DFT results

r²SCAN+rVV10//rev-vdW-DF2 run on the reaction SiFN(CH3)2* → N(CH3)2* + SiF* on Ni/Si-terminated NiSi(111) (remark: not checked against measurements; the surface itself rearranges) finished: reaction energy relative to isolated adsorbed species, without coadsorbate interactions = -0.19 eV
r²SCAN+rVV10//rev-vdW-DF2 run on loss of one H atom from adsorbed CH2OH to the Ru(0001) surface, leaving CHOH* and H* (remark: the same calculation in rev-vdW-DF2 missed its lab check) finished: reaction barrier measured from the adsorbed reactant = 0.27 eV
RPBE on r²SCAN+rVV10 geometries run on one Sb atom on free-standing graphene with a six-atom hole (one ring) whose 6 rim atoms are replaced by O (remark: the same calculation in r2SCAN+rVV10 missed its lab check) finished: binding energy at the global-minimum site with respect to the free atom, positive if bound = -0.10 eV, ETS − E_free atom for penetration through the sheet = 1.45 eV, most favourable site energy, adatom on the perfect sheet taken as zero = 0.01 eV, transition-state energy for passing through the sheet, relative to an adatom on the pristine sheet = 1.36 eV
r2SCAN run on amorphous InGaZnO4 (cooled at 3 K/ps), 20 O atoms (those within 4 Å of the defect) at an O vacancy holding one H (charge -1; as H on metal; the missing O was bonded to 2 In and 1 Zn; nearest metals Zn at 1.4 Å, Ga at 1.5 Å, In at 2.4 Å, Zn at 2.9 Å and Zn at 3.5 Å) (remark: not checked against measurements; a learned potential made the glass; metals trap two of the electrons, and in HSE06 such forms are almost never as stable as charge +1; without the cell's charged background, about 0.2 eV higher per unit of positive charge) finished: average defect-induced change in the initial-state O 1s binding energy of the same atoms = -0.04 eV
r²SCAN-D4//ωB97X-D3(BJ) run on gas-phase reaction Ru(cyclo[CHCHCHCHN])(EtCp) + Si(OH)(NH2)3 → Ru(cyclo[CHCHCHCHN])(OSi(NH2)3) + EtCpH, second reactant: a molecular model of a silanol on nitride; surface modeled: silicon nitride; EtCpH: 1-ethylcyclopentadiene (remark: not checked against measurements; the saddle lies below the separated products; another of the model's groups binds in the highest saddle, which may lie too low; part of the path wasn't followed, so the barrier may be higher) finished: enthalpy of activation at 298 K (singlet pathway, from separated reactants) = 139.6 kJ mol⁻¹
HSE06-D3(BJ)//r²SCAN+rVV10 run on β-Si3N4(0001) with 6.0 NH2 and 6.0 NH per nm², reaction N-Si(SiCl3)Cl2* + H → N-Si(SiCl3)Cl* + HCl (ligand's removal by a hydrogen atom; following N-H* + Si2Cl6 → N-Si(SiCl3)Cl2* + HCl; the grafted Si is bonded to one NH of the surface; SiCl3 = trichlorosilyl), 1.50 nm² cell (remark: not checked against measurements) finished: adsorption energy of the reactant before it reacts (negative values mean binding) = -0.03 eV, overall reaction energy, from separated reactants to separated products = 0.13 eV, reaction energy excluding product desorption (separated reactants to adsorbed products) = -0.04 eV, desorption energy of the gas-phase product = 0.17 eV
ωB97M-V//ωB97X-D3(BJ) run on gas-phase unimolecular decomposition of the ZrClBr cation to ZrCl + Br⁺ (remark: not checked against measurements; a ground state's spin is unsure) finished: reaction energy for dissociation at 0 K = 9.16 eV
ωB97M-V//ωB97X-D3(BJ) run on the reactant complex of the gas-phase oxidative addition Rh(MeCp) + HCl → RhH(MeCp)Cl, triplet (remark: not checked against measurements) finished: ΔH_298 with respect to the isolated reactants = -45.6 kJ mol⁻¹
PBEsol run on α-cristobalite SiO2(101) with 4.9 single silanols per nm², band of the bend of OH bonded to Si (the 3rd highest in wavenumber of 3 such; one mode per cell) at the reacting site after the step O-H* + SiMe2(NMe2)2 → O-SiMe2(NMe2)* + HNMe2, 1.6 nm² cell (remark: not checked against measurements; the product may have lower forms) finished: per-cell infrared absorption intensity for light polarized normal to the surface = 19 km/mol
rev-vdW-DF2//r²SCAN+rVV10 run on H/GaN(0001) (adsorbed H outside the reacting site, 1 Mg atom in the nearest like top-layer site not bonded to it), reaction CH3* + H* → CH4(g) (recombinative desorption) at two neighbouring top atoms (Ga-CH3 and Ga-H), 0.75 ML H coverage, 1.05 nm² surface cell (remark: not checked against measurements; other bonds change too; the surface rearranged as it relaxed) finished: ΔE to the non-interacting products (reaction energy) = -0.09 eV, reaction energy to the adsorbed products, before desorption = -0.31 eV
HSE06-D3(BJ)//r²SCAN+rVV10 with a ωB97M-V cluster correction run on Si0.5Ge0.5(100)-(2×1), with one Cl on each dimer atom, etch step (*Si)SiCl3 + HCl(g) → *SiH + SiCl4(g) (HCl breaking the last Si-Si back bond; once the site has reacted with 2 Cl2), A = 1.22 nm² per surface cell (remark: not checked against measurements; includes the strain of a crowded layer; one random arrangement of the alloy) finished: ΔE_ads before reaction (negative if bound) = -0.20 eV
rev-vdW-DF2 run on substitutional Br at a site 4.4 Å below the Mo(110) surface finished: Br height above the topmost atoms of the clean surface = -4.54 Å, Δr(Br) relative to the lattice site = 0.17 Å, nearest-neighbor Br–Mo distance = 2.61 Å, atoms-in-molecules (AIM) charge of bromine = -0.62 e, maximum displacement of the host atoms = 0.08 Å
RPBE//rev-vdW-DF2 run on conversion of adsorbed AlH3Cl and adsorbed Rh(CO)2 into adsorbed RhH(CO)2 and adsorbed AlH2Cl on Al/Rh-terminated RhAl(110) (remark: the saddle has no imaginary mode on a rigid slab) finished: activation energy Ea (reference: reactants adsorbed separately) = 0.90 eV
CCSD(T)//ωB97X-D3(BJ) run on electron-impact cracking of FeO2 gas to FeO⁺ + O + 2e⁻ (remark: not checked against measurements; some of this molecule's thresholds have a large triples correction; a ground state's spin is unsure) finished: 0 K thermochemical threshold energy = 12.81 eV
PBEsol run on a single Ir adatom at a B step (with a triangular microfacet), with Mg in every second site of its edge, of Ir(111) (remark: the same calculation in r2SCAN+rVV10 missed its lab check on barriers; the adatom is metastable, as it's lower once it enters or rearranges the surface; the added element's arrangement is assumed) finished: upper-terrace surface diffusion activation energy, hop mechanism = 0.450 eV, migration barrier along the step bottom, by hopping = 0.738 eV, hopping barrier for interlayer transport down the step, measured from the upper-edge site = 1.335 eV, Schwoebel barrier for hopping over the step edge (descent saddle less terrace saddle) = 0.504 eV, push-out barrier for step descent, from the upper edge = 0.472 eV, step-edge (Ehrlich–Schwoebel) barrier for interlayer exchange, descent saddle minus terrace saddle = -0.359 eV
r²SCAN+rVV10 run on the 180° domain wall on (21-30) in wurtzite Ga0.935Sc0.065N, an IDB* with a kink every 2½ cells, whose step moves those kinks, one random arrangement of 216 sites (remark: not checked against measurements) finished: domain wall formation energy (DWE) = 339 mJ/m²